Calculated properties

## orthorhombic MgLi2Cl4 in Imma, (1 0 1) surface plane
r2SCAN+rVV10 results
ionization potential: 7.49 eV